Simulation summary

Within PBEsol+D3, tetragonal Sn₂CsBr₅ (space group I4/mcm) (uniaxial [110] strain of +3%) (remark: doubtful) is found to have a hole mass (harmonic mean over directions) of 2.129 m_e. Fe3Co2Ni (space group P-3m1) was studied in EAM (force field), where its bulk modulus equals 168 GPa. Within TM, NiAs-type IrSb is found to have a density of states within about 0.2 eV of the Fermi level of 0.449 states/eV per atom and a mean Fermi velocity of 7.787 10⁵ m/s. Within MACE-MPA-0 (machine-learned potential), monoclinic PtPd₈Fe₂ (space group C2/m) (remark: without LO-TO splitting) is found to have a highest zone-center phonon frequency of 209 cm-1. monoclinic Y₃La₃P₂As₄ (space group C2) (uniaxial [010] strain of +1.5%) was studied in SevenNet-0 (machine-learned potential), where its volume equals 27 Å³/atom. monoclinic Ga₆Zn₆Fe (space group C2/m) was studied in r²SCAN, where its mean distance from the Fe site to its 12 nearest neighbours equals 2.641 Å. Within rVV10, orthorhombic V₂S₅ (space group Pmmn) is found to have a formation energy of -0.7 eV/atom. Within evGW0@r²SCAN, monoclinic OsSc₂LiO₆ (space group P2₁/c) is found to have a calculated band gap of 2.2 eV.